bare C54 TiSi₂(001) surface, reaction Ru(tmm)(CO)3 → Ru(tmm)(CO)2* + CO* (Ru(tmm)(CO)3 = tricarbonyl(trimethylenemethane)ruthenium) at a full inhibitor layer of butylphosphonic acid (bound by BuPO3H2 → PC4H10O3* + H*; 3.8 per nm²), less one molecule per cell,, 1.57 nm² cell, gas at 10 Pa by transition-state theory on rev-vdW-DF2//r2SCAN+rVV10 (remark: not checked against measurements; a surface atom is drawn up, over an unknown barrier; from a constrained structure, not a true saddle; the slab has a lower form; with estimated vibrations) => log10 of the rate constant of the reaction from the adsorbed state in s⁻¹ (250 °C) -5.3
aqueous-phase F⁻ attack that cleaves the Si–N bond of the SiN_x model cluster Si(NHSiH₃)₂F-NHSiH₃, 3 further explicit waters, etchant at 1 mol/L, an alternative to the lowest path found, associative path by ωB97M-V/SMD//B3LYP-D4 (remark: this method missed its lab check; ωB97M-V's Si-N barriers are far below those from measured etch rates) => Gibbs energy barrier at 25 °C (largest rise from the reactants or any minimum reached first) 80.4 kJ/mol
clean Al(111) surface, Cl atom (bonded to Al of the surface) of reacted SiCl4 (split into Cl3Si (on Al) and Cl (on Al)), coverage 0.91 per nm² by RPBE ΔSCF on r2SCAN+rVV10 geometries (remark: not checked against measurements; other products may be lower) => core-level Cl 2p3/2 binding-energy shift (relative to Cl bonded to Si in gaseous SiCl4, after adding the adsorbate-free surface's work function) -4.56 eV
amorphous InGaZnO4 of low density (5.53 g/cm³), O atom (bonded to 1 In, 1 Ga and 1 Zn; to 2 In, 1 Ga and 1 Zn without the defect; 2.95 Å from the defect) at an O vacancy (charge +2; the missing O was bonded to 1 In and 2 Ga; nearest metals In at 2.3 Å, Ga at 2.5 Å, Zn at 2.9 Å, Ga at 3.1 Å and Ga at 3.5 Å) by HSE06 on r2SCAN geometries (remark: such values missed their lab check; a learned potential made the glass) => quadrupole coupling C_Q of ¹⁷O 4.21 MHz